DFT results

FeCo5Pd2 [P3m1], (11-20) facet, 5.1 Å slab by GGA-PBEsol -> DOS within ~0.2 eV of EF 1.008 states/eV per atom, near-EF spin polarization -64.85 %, largest local magnetic moment (spin contribution) 2.976 Bohr magnetons
Ti2Ni [I4/mmm] by MS1 -> DOS within ~0.2 eV of EF 0.697 states/eV per atom, mean Fermi velocity ⟨vF⟩ 3.836 10⁵ m/s
hexagonal VSi2, (11-20) facet, 7.5 Å slab by HISS -> DOS within ~0.2 eV of EF 0.336 states/eV per atom
PtPdNi2 [R3m], (11-20) facet, 8.0 Å slab by GGA-PBEsol -> DOS within ~0.2 eV of EF 1.608 states/eV per atom, near-EF spin polarization -68.95 %, largest local magnetic moment (spin contribution) 0.908 Bohr magnetons
La3Ir [Pnma], (100) surface, 11.0 Å film by HSEsol+SOC -> DOS within ~0.2 eV of EF 0.936 states/eV per atom
HfTaNb [P3m1], (11-20) facet, 7.0 Å slab by r²SCAN -> DOS within ~0.2 eV of EF 1.341 states/eV per atom
CaLa2As2 [P4/mbm], (100) surface, 12.0 Å film by GGA-PBEsol -> DOS within ~0.2 eV of EF 0.840 states/eV per atom
YPdBC, (100)-cut slab, thickness ≈ 9 Å, indices referred to the ordered cell by rev-vdW-DF2 -> DOS within ~0.2 eV of EF 0.238 states/eV per atom